First-principles data

[HISS] BaSrRu2Te2O12 (space group #5) (remark: doubtful): m_e* = 3.73 m₀
[PBEsol] Cs2BaCd2Te4 (space group #12): m_e* = 0.21 m₀
[r2SCAN+SOC] Cd4HgSeTe4 (space group #44): m_e* = 0.05 m₀
[HSE06+D3] beta-diarsenic tritelluride (space group #166): m_e* = 0.06 m₀; vs experiment: As2Te3 (C2/m): electron mass 0.36 m_e (300 K)
[PBEsol] GaAl4P4As (space group Imm2) (remark: doubtful): m_e* = 0.32 m₀
[PBEsol] YSc5Ga6O18 (space group #143): m_e* = 0.42 m₀
[SOGGA] Cu2Bi2O2SSe (space group P4mm): m_e* = 0.18 m₀
[HISS+SOC] β-copper monoiodide (space group #164), freestanding sheet, 2 layers: m_e* = 0.30 m₀
[HSE06] Sr2SeH2 (space group #12): m_e* = 0.40 m₀
[r2SCAN+D3(BJ)] AgNCO (space group #11): m_e* = 1.59 m₀
[PBEsol] Ti2Ni2GaBi (space group #122): m_e* = 0.76 m₀
[AM05] MgCuP (space group P63mc) (remark: doubtful): m_e* = 0.33 m₀
[r2SCAN] Cs5F4Cl (space group C2/m): m_e* = 0.42 m₀
[r2SCAN] Hg2AlGa3Se4Te4 (space group #5): m_e* = 0.15 m₀
[PBEsol] AgBC4N4 (space group P-43m): m_e* = 2.76 m₀
[LDA] SnZrBr6 (space group C2/m), sheet, 2 layers (remark: doubtful): m_e* = 0.59 m₀
[PBEsol] BaSn2O3 (space group #74): m_e* = 0.24 m₀
[TASK] CuAuB2S4 (space group #1) (remark: doubtful): m_e* = 0.88 m₀
[r2SCAN] CoI3 (space group #148), freestanding sheet, 1 layer (remark: doubtful): m_e* = 7.08 m₀
[r2SCAN+D3(BJ)] TiP2O6F2 (space group P-3m1), sheet, 2 layers: m_e* = 1.04 m₀
[r2SCAN] ordered Rb2In0.5Ga2.5 (space group #44) (remark: doubtful): m_e* = 0.20 m₀
[PBEsol] MgZn3Cd2S4Se2 (space group P1): m_e* = 0.15 m₀
[PBEsol] ScAlGa2Nb4O16 (space group #1): m_e* = 1.85 m₀
[PBEsol] MgCdS2 (space group Cm): m_e* = 0.20 m₀
[PBEsol] Cd2Zn2Te3S (space group Cm) (remark: doubtful: the gap is so narrow that the bands may be inverted): m_e* = 0.07 m₀
[r2SCAN+D3(BJ)] AuAlClBr3 (space group #1): m_e* = 0.43 m₀
[rVV10] Ca2PbBr6 (space group #12): m_e* = 0.77 m₀
[LDA] Al5InAs6 (space group #157): m_e* = 0.11 m₀
[HSE12] Nb2Mo2O11 (space group #166), freestanding sheet, 1 layer: m_e* = 0.56 m₀
[PBEsol] Cd3PbTa4O14 (space group #166): m_e* = 0.72 m₀
[HSE06] H2Al2TeSeO10 (space group #5): m_e* = 0.57 m₀
[vdW-DF3-opt2] SrPbSe2 (space group #123): m_e* = 0.15 m₀